Simulation summary

At the DFT-PBEsol level, the monoclinic Al2AsN (010) surface (space group Cm) (5.4 Å slab) shows a surface energy of 0.71 J/m^2.